DFT-r2SCAN run on Na4MgF6 (R-3c) finished: electron density of states mass = 0.58 m_e, effective density of conduction states at 300 K = 1.1e+19 per cm³, distance to the next conduction band = 3.22 eV, hole mass = 17 m_e, hole density of states mass = 31 m_e, effective density of valence states at 300 K = 4.3e+21 per cm³
DFT-r2SCAN run on AcGaWO6 (P312) finished: electron density of states mass = 1.1 m_e, effective density of conduction states at 300 K = 2.8e+19 per cm³, distance to the next conduction band = 0.83 eV, hole mass = 1.9 m_e, hole density of states mass = 5.7 m_e, effective density of valence states at 300 K = 3.4e+20 per cm³
DFT-r2SCAN run on Sc2WO6 (P321) finished: electron density of states mass = 2.1 m_e, effective density of conduction states at 300 K = 7.6e+19 per cm³, distance to the next conduction band = 0.24 eV, hole mass = 5.8 m_e, hole density of states mass = 12 m_e, effective density of valence states at 300 K = 1e+21 per cm³
r2SCAN+rVV10 run on C16H14N2O10 (P-1) finished: electron density of states mass = 3.5 m_e, effective density of conduction states at 300 K = 1.7e+20 per cm³, distance to the next conduction band = 1.34 eV, hole mass = 39 m_e, hole density of states mass = 17 m_e, effective density of valence states at 300 K = 1.7e+21 per cm³